Computed values

compound & space group & case & theory & remark & result & measured \\
\hline
cadmium(II) oxide & Pm-3n & neutral O vacancy (V_O), 24-atom supercell & DFT-r2SCAN & - & calculated widest gap in the density of states around EF 1.379 eV; calculated HOMO-LUMO energy gap ΔEHL 1.379 eV & undoped CdO (rocksalt, Fm-3m): band gap = 0.84 eV (300 K, indirect) \\
lithium niobate-type magnesium metatitanate & - & Ti-site Sn (Sn_Ti), 1 in every 8 substituted & r²SCAN-L & - & calculated widest gap in the density of states around EF 3.629 eV; calculated HOMO-LUMO energy gap ΔEHL 3.629 eV & undoped MgTiO3 (geikielite, R-3): band gap = 3.7 eV \\
Mg3Zn4S5Se2 & R3m & neutral Mg self-interstitial (Mg_i), 42-atom supercell & HSEsol & - & calculated widest gap in the density of states around EF 1.721 eV; calculated HOMO-LUMO energy gap ΔEHL 1.721 eV & - \\
Rb2MgZn2Se4 & C2/m & - & B3LYP & - & calculated widest gap in the density of states around EF 3.053 eV; calculated HOMO-LUMO energy gap ΔEHL 3.053 eV & - \\
Ga3Al5P8 & R3m & neutral Ga vacancy (V_Ga) (site 3 of 3), 48-atom supercell & TPSSh & doubtful & calculated widest gap in the density of states around EF 0.678 eV; net spin magnetization integrated over the cell 0.000 Bohr magnetons; highest spin moment of any atom 0.276 Bohr magnetons & - \\
Cd5S3Se2 & C2 & neutral S vacancy (site 2 of 2), 30-atom cell & DFT-HSE06 & - & calculated widest gap in the density of states around EF 2.095 eV; calculated HOMO-LUMO energy gap ΔEHL 2.095 eV & - \\
Mg2Pb2S3Se & Pm & S-site Cl (Cl_S) (site 3 of 3), 1 in every 12 substituted & TM & - & calculated widest gap in the density of states around EF 0.633 eV; calculated HOMO-LUMO energy gap ΔEHL 0.000 eV & - \\
Ga3AlSb4 & Pm & Al-site In (In_Al), 1 in every 4 substituted & r²SCAN+rVV10 & - & calculated widest gap in the density of states around EF 0.411 eV; calculated HOMO-LUMO energy gap ΔEHL 0.411 eV & - \\
GaAl5P3As3 & Pmm2 & neutral As vacancy (V_As) (site 1 of 3), 24-atom supercell & DFT-HSE06 & - & calculated widest gap in the density of states around EF 1.052 eV; calculated HOMO-LUMO energy gap ΔEHL 0.000 eV & - \\
Pb4Sn3S7 & Imm2 & neutral Pb vacancy (V_Pb) (site 3 of 4), 28-atom supercell & PBEsol0 & - & calculated widest gap in the density of states around EF 1.278 eV; calculated HOMO-LUMO energy gap ΔEHL 1.278 eV & - \\
BaLaAgS3 & P21/m & neutral S vacancy (V_S) (6-fold site), 24-atom supercell & DFT-r2SCAN & - & calculated widest gap in the density of states around EF 1.141 eV; calculated HOMO-LUMO energy gap ΔEHL 1.141 eV & - \\
NaLaRuH6 & F-43m & - & DD-PBE0 & - & calculated widest gap in the density of states around EF 4.010 eV; calculated HOMO-LUMO energy gap ΔEHL 4.010 eV & - \\